Computed values

compound; system; method; remark; result
clean Cu(111); "reaction [C6H6N]* + SiH3(NSi2H6) → NSi2H6* + [C6H6N]SiH3 at a full inhibitor layer of aniline (bound by aniline → C6H6N* + ½ H2; 5.4 per nm²), less one molecule per cell,, surface cell area 1.48 nm²"; r2SCAN+rVV10; "not checked against measurements; a higher saddle may lie on the way; the top may be a constrained point on the way into the layer"; ΔE_TS (vs. separated reactants) 1.29 eV
clean W(110); "reaction [C4H9S]* + MoCp2H2 → H* + [C4H9S]MoH(C5H5)2 (MoCp2H2 = bis(cyclopentadienyl)dihydridomolybdenum) at a full inhibitor layer of butanethiol (bound by BuSH → C4H9S* + ½ H2; 6.1 per nm²), less one molecule per cell,, surface cell area 1.48 nm²"; r2SCAN+rVV10; "not checked against measurements; from a constrained structure, not a true saddle; the reference layer relaxed to a lower form; the top may be a constrained point on the way into the layer"; "ΔE_TS (vs. separated reactants) 2.73 eV; activation energy from the adsorbed state 3.30 eV"
Ru(0001) with O adatoms occupying 25% of the hcp hollow sites in a (2×2) array; "reaction HfCl4 → HfCl3* + Cl* at a full inhibitor layer of butanethiol (bound by BuSH → C4H9S* + ½ H2; 5.7 per nm²), less one molecule per cell,, surface cell area 1.76 nm²"; optB88-vdW//r2SCAN+rVV10; "not checked against measurements; from a constrained structure, not a true saddle; the inhibitors move aside, over an unknown barrier; the reference layer relaxed to a lower form; the top may be a constrained point on the way into the layer"; "ΔE_TS (vs. separated reactants) 0.31 eV; transition-state destabilization by the inhibitor (positive if raised), inhibited minus uninhibited surface at their respective best sites 2.22 eV"
a-Si3N4 surface bearing 4.3 NH2 groups and 4.3 NH groups per nm²; "reaction N-H* + MoCl5 → N-MoCl4* + HCl at a full inhibitor layer of butyltrihydroxysilane (bound by Si(nBu)(OH)3 + NH2* → SiC4H11O3* + NH3; 3.4 per nm²), surface cell area 1.16 nm²"; HSE06-D3(BJ)//r2SCAN+rVV10; "not checked against measurements; a higher saddle may lie on the way; from a constrained structure, not a true saddle; its edge-sharing tetrahedra may be unusually reactive; one patch of a glass that a learned potential made; the slab has a lower form"; "ΔE_TS (vs. separated reactants) 2.09 eV; transition-state destabilization by the inhibitor (positive if raised), inhibited minus uninhibited surface at their respective best sites 3.36 eV"
clean Mo(110); "reaction MoO2Cl2 → MoOCl2* + O* at a full inhibitor layer of CF3C2H4SH (bound by CF3C2H4SH → C3H4SF3* + ½ H2; 5.9 per nm²), less one molecule per cell,, surface cell area 1.54 nm²"; optB88-vdW//r2SCAN+rVV10; "not checked against measurements; the inhibitors move aside, over an unknown barrier; the reference layer relaxed to a lower form; the top may be a constrained point on the way into the layer"; "ΔE_TS (vs. separated reactants) 0.40 eV; transition-state destabilization by the inhibitor (positive if raised), inhibited minus uninhibited surface at their respective best sites 5.03 eV"
clean Rh(111); "reaction Hf(NMe2)4 → Hf(NMe2)3* + NMe2* (Hf(NMe2)4 = tetrakis(dimethylamido)hafnium) at a full inhibitor layer of butanethiol (bound by BuSH → C4H9S* + ½ H2; 7.0 per nm²), less one molecule per cell,, surface cell area 0.99 nm²"; r2SCAN+rVV10; "not checked against measurements; a surface atom is drawn up, over an unknown barrier; from a constrained structure, not a true saddle; r2SCAN+rVV10's magnetism here may be an artefact; the reference layer relaxed to a lower form"; "ΔE_TS (vs. separated reactants) 5.33 eV; activation energy from the adsorbed state 5.97 eV; transition-state destabilization by the inhibitor (positive if raised), inhibited minus uninhibited surface at their respective best sites 8.57 eV"
amorphous HfO2 with 6.7 OH per 100 Å² of surface; "reaction [C6H6O3P]* + HfCl4 → Cl* + [C6H6O3P]HfCl3* at a full inhibitor layer of phenylphosphonic acid (bound by PhPO3H2 + OH* → PC6H5O3* + H* + H2O; 3.3 per nm²), surface cell area 1.19 nm²"; r2SCAN+rVV10; "not checked against measurements; one patch of a glass that a learned potential made; the top may be a constrained point on the way into the layer; the top of the way in, as none of the reaction's own was located"; ΔE_TS (vs. separated reactants) -0.49 eV
wurtzite CoO(0001) with 5.7 bridging OH per nm² (a model of cobalt's native oxide); "reaction O-H* + Ru(tmm)(CO)3 → O-Ru(CO)3(tmm·H)* (Ru(tmm)(CO)3 = tricarbonyl(trimethylenemethane)ruthenium) at a full inhibitor layer of (dimethylamino)trimethylsilane (bound by SiMe3(NMe2) + H* → SiC3H9* + C2H7N; 2.8 per nm²), less one molecule per cell,, 1.40 nm² cell"; r2SCAN+rVV10; not checked against measurements; "ΔE_TS (vs. separated reactants) 0.53 eV; activation energy from the adsorbed state 1.36 eV; transition-state destabilization by the inhibitor (positive if raised), inhibited minus uninhibited surface at their respective best sites 0.33 eV; ΔE_rxn (separated reactants → adsorbed products) -0.27 eV"
amorphous Al2O3 with 7.2 OH per 100 Å² of surface; "reaction [C8H18O3P]H* + MoCl5 → [C8H18O3P]MoCl4* + HCl at a full inhibitor layer of octylphosphonic acid (bound by OctPO3H2 → OctPO3H2*; 4.5 per nm²), surface cell area 1.11 nm²"; rev-vdW-DF2//r2SCAN+rVV10; "not checked against measurements; from a constrained structure, not a true saddle; one patch of a glass that a learned potential made; the reference layer relaxed to a lower form; the slab has a lower form"; "ΔE_TS (vs. separated reactants) 2.32 eV; activation energy from the adsorbed state 2.80 eV"
amorphous SiO2 with 4.1 OH per 100 Å² of surface; "reaction [C6H5O3P]H* + MoO2Cl2 → [C6H5O3P]MoO2Cl* + HCl at a full inhibitor layer of phenylphosphonic acid (bound by PhPO3H2 + OH* → PC6H6O3* + H2O; 3.4 per nm²), less one molecule per cell,, surface cell area 1.45 nm²"; r2SCAN+rVV10; "not checked against measurements; one patch of a glass that a learned potential made; the slab has a lower form"; "ΔE_TS (vs. separated reactants) -0.39 eV; activation energy from the adsorbed state 0.99 eV"
clean TiN(100); "reaction RuCpEt(CO)2 → Ru(C5H5)Et(CO)* + CO* (RuCpEt(CO)2 = dicarbonyl(cyclopentadienyl)(ethyl)ruthenium) at a full inhibitor layer of bis(dimethylamino)dimethylsilane (bound by SiMe2(NMe2)2 → SiC4H12N* + C2H6N*; 1.1 per nm²), less one molecule per cell,, surface cell area 1.78 nm²"; rev-vdW-DF2//r2SCAN+rVV10; "not checked against measurements; an unconfirmed saddle; other bonds change too"; "ΔE_TS (vs. separated reactants) -0.36 eV; activation energy from the adsorbed state 0.45 eV; transition-state destabilization by the inhibitor (positive if raised), inhibited minus uninhibited surface at their respective best sites -0.17 eV"
a-MoO3 surface (4.1 OH nm⁻²) representing the native oxide of molybdenum; "reaction [C2H3O2]* + MoCl5 → Cl* + [C2H3O2]MoCl4* at a full inhibitor layer of acetic acid (bound by AcOH + OH* → C2H3O2* + H2O; 4.1 per nm²), less one molecule per cell,, surface cell area 1.46 nm²"; r2SCAN+rVV10; "not checked against measurements; a structure isn't fully relaxed; an unconfirmed saddle; one patch of a glass that a learned potential made; the reference layer relaxed to a lower form"; ΔE_TS (vs. separated reactants) 0.40 eV
Si0.5Ge0.5(100) with OH on each dimer's Si and H on its Ge, on alternate sides of the row; "reaction O-H* + MoO2Cl2 → O-MoO2Cl* + HCl at a full inhibitor layer of (dimethylamino)trimethylsilane (bound by SiMe3(NMe2) + H* → SiC3H9* + C2H7N; 3.3 per nm²), less one molecule per cell,, surface cell area 1.22 nm²"; r2SCAN+rVV10; "not checked against measurements; one random arrangement of the alloy"; "ΔE_TS (vs. separated reactants) -0.12 eV; activation energy from the adsorbed state 0.72 eV; transition-state destabilization by the inhibitor (positive if raised), inhibited minus uninhibited surface at their respective best sites 0.13 eV; ΔE_rxn (separated reactants → adsorbed products) -0.32 eV; ΔE_rxn (separated reactants → separated products) -0.15 eV"
uncovered cubic TaN(100) in a distorted form; "reaction Hf(NMe2)4 → C8H23HfN4* + H* (by C-H scission, on the surface's metal atoms; Hf(NMe2)4 = tetrakis(dimethylamido)hafnium), surface cell area 1.54 nm²"; optB88-vdW//r2SCAN+rVV10; "r2SCAN+rVV10 missed its lab check on barriers; a structure isn't fully relaxed; its electronic state is in doubt; the ideal slab's distortion is peculiar to this cell"; ΔE_TS (vs. separated reactants) -2.96 eV
amorphous WO3 with 4.1 OH/nm² (model of the native oxide on W); "reaction O-[C6H11]* + HfCl4 → O-HfCl3* + [C6H11]Cl at a full inhibitor layer of 3-hexyne (bound by hexyne + H* → C6H11*; 2.7 per nm²), surface cell area 1.46 nm²"; r2SCAN+rVV10; "not checked against measurements; from a constrained structure, not a true saddle; one patch of a glass that a learned potential made"; "ΔE_TS (vs. separated reactants) 1.30 eV; activation energy from the adsorbed state 1.91 eV"